Simulation summary

formation of SiH₂ClSiHI₂ from SiH₂I₂ and SiHCl via gas-phase insertion
functional: ωB97X-D3(BJ)
reaction entropy change ΔS at 298 K and a pressure of 1 bar: -158.8 J/(mol K)
vibrational zero-point term in ΔrH: 9.7 kJ/mol

substitutional P on the Ni site in amorphous Ni₅₀Ta₅₀, site average
functional: PBEsol on r2SCAN geometries
remark: not checked against measurements; a learned potential made the glass; only 2 sites gave a value
E_f of the substitutional defect relative to bulk P and bulk Ni: -1.17 eV